Calculated properties

| compound | system | functional | remark | mean cation–anion bond length in cation layer 1 (numbered from the surface, average of the two faces) [Å] | mean cation–anion bond length in cation layer 2 (numbered from the surface, average of the two faces) [Å] | mean cation–anion bond length in cation layer 3 (numbered from the surface, average of the two faces) [Å] |
|---|---|---|---|---|---|---|
| freestanding HfO2 membrane with (100) faces and 6 cation layers, derived from the polar oIII polymorph (Pca2_1) | polar c axis, coverage of 1 HF per 25 Å² on each face | r²SCAN+rVV10 | not checked against measurements | 2.096 | 2.126 | 2.129 |